First-principles data

Calculations on a neutral manganese vacancy defect in MnNiTi2O6 (R3, No. 146) (40-atom supercell) with HSEsol yield a calculated ε(lowest unoccupied) − ε(highest occupied) of 1.111 eV, a total spin moment per cell of 5 μB and a highest spin magnetic moment among all atomic sites of 3.992 μB.
With vdW-DF-cx, we obtain for germanium on the indium site in InGa3TeSe3 (P3m1, No. 156) (1 out of 4) a calculated ε(lowest unoccupied) − ε(highest occupied) of 0.000 eV.
With HSE06, we obtain for titanium on the antimony site (site 2 of 3) in a sheet of ScSb3Se2Te4 (1 out of 6) a calculated ε(lowest unoccupied) − ε(highest occupied) of 1.174 eV, a total spin moment per cell of 1 μB and a highest spin magnetic moment among all atomic sites of 0.913 μB.
With PBE, we obtain for Pb substituting for Sb in half-Heusler ZrCoSb (F-43m) (1 in 8) a calculated ε(lowest unoccupied) − ε(highest occupied) of 0.000 eV.
Calculations on a neutral nitrogen vacancy defect in LiRuN (P6_3mc, No. 186) (biaxially strained by +1.6% in the (0001) plane (ordered-cell indices), supercell of 24 atoms) with PBEsol yield a calculated ε(lowest unoccupied) − ε(highest occupied) of 0.000 eV.
Calculations on neutral antisite antimony on the cobalt sublattice in cobalt triantimonide skutterudite (32-atom supercell) with AM05 yield a calculated ε(lowest unoccupied) − ε(highest occupied) of 0.000 eV.
With PBEsol, we obtain for a neutral fluorine vacancy defect (next to 2 Mn and 1 Ni) in MnNiF4 (Cmmm, No. 65) (24-atom supercell) a calculated ε(lowest unoccupied) − ε(highest occupied) of 0.185 eV.
With PBE+D2, we obtain for a neutral monovacancy in diamond cubic silicon (Fd-3m, No. 227) (32-atom supercell) (remark: doubtful: the moment doesn't fit the electron count, so bands are partly filled on this k-mesh) a calculated ε(lowest unoccupied) − ε(highest occupied) of 0.000 eV.
With PBE+D3(BJ), we obtain for a neutral Ga vacancy in Cu2InGaO4 (P-3m1) (32-atom cell) a calculated ε(lowest unoccupied) − ε(highest occupied) of 0.000 eV.
With PBE+D3, we obtain for germanium on the phosphorus site (site 9 of 10) in Ga10AlInP10As2 (P1, No. 1) (1 out of 10) a calculated ε(lowest unoccupied) − ε(highest occupied) of 0.000 eV.
Calculations on a neutral N vacancy (site 8 of 8) in SnGe3Si2N8 (Pm) (28-atom cell) with PBEsol yield a calculated ε(lowest unoccupied) − ε(highest occupied) of 0.000 eV.
Calculations on a neutral Ga-on-In antisite in InGaPSb (R3m) (under -0.75% of biaxial strain in the (0001) plane (on the ordered crystal's own axes), 28-atom cell) with PBE+D3(BJ) yield a calculated ε(lowest unoccupied) − ε(highest occupied) of 0.000 eV.
With PBEsol, we obtain for bismuth on the ruthenium site in marcasite-type ruthenium ditelluride (Pnnm, No. 58) (1 out of 8) a calculated ε(lowest unoccupied) − ε(highest occupied) of 0.000 eV.
Calculations on a neutral In vacancy (site 2 of 4) in In4TeSe2S (P3m1) (32-atom cell) with vdW-DF2 (remark: doubtful: the moment doesn't fit the electron count, so bands are partly filled on this k-mesh) yield a calculated ε(lowest unoccupied) − ε(highest occupied) of 0.000 eV.
With optB86b-vdW, we obtain for a neutral hydrogen interstitial in hexagonal-diamond germanium (36-atom supercell) a calculated ε(lowest unoccupied) − ε(highest occupied) of 0.000 eV.
With LDA, we obtain for Pb4S3Se (R-3m, No. 166) a calculated ε(lowest unoccupied) − ε(highest occupied) of 0.171 eV.
With r2SCAN, we obtain for antimony on the phosphorus site (site 2 of 2) in Al5GaNP2As3 (Cm, No. 8) (1 out of 6) a calculated ε(lowest unoccupied) − ε(highest occupied) of 0.163 eV.
Calculations on a neutral germanium vacancy defect in hexagonal germanium oxide (27-atom supercell) with HSE06@PBE yield a calculated ε(lowest unoccupied) − ε(highest occupied) of 2.277 eV, a total spin moment per cell of 4 μB and a highest spin magnetic moment among all atomic sites of 0.626 μB.
Calculations on sulfur on the nitrogen site in Al6C3N2 (R-3m, No. 166) (1 out of 6) with HSE06 yield a calculated ε(lowest unoccupied) − ε(highest occupied) of 0.000 eV.
With PBE+D3(BJ), we obtain for N substituting for P in In3Ga3P2As4 (P2) (1 in 4) a calculated ε(lowest unoccupied) − ε(highest occupied) of 0.031 eV.
With r2SCAN, we obtain for sulfur on the nitrogen site (site 1 of 8) in Sn3Ge2SiN8 (Pm, No. 6) (with 12.5% sulfur) a calculated ε(lowest unoccupied) − ε(highest occupied) of 0.000 eV.
Calculations on a neutral Si vacancy (site 3 of 3) in Hf2Si3C5 (P3m1) (30-atom cell) with PBEsol yield a calculated ε(lowest unoccupied) − ε(highest occupied) of 0.000 eV.
With LDA, we obtain for a neutral phosphorus vacancy defect (site 2 of 5) in Ga6P5As (P3m1, No. 156) (36-atom supercell) a calculated ε(lowest unoccupied) − ε(highest occupied) of 0.000 eV.
With PBE, we obtain for nitrogen on the oxygen site (site 4 of 8) in Cd3Ga2SnO8 (Cm, No. 8) (with 6.25% nitrogen) a calculated ε(lowest unoccupied) − ε(highest occupied) of 0.000 eV.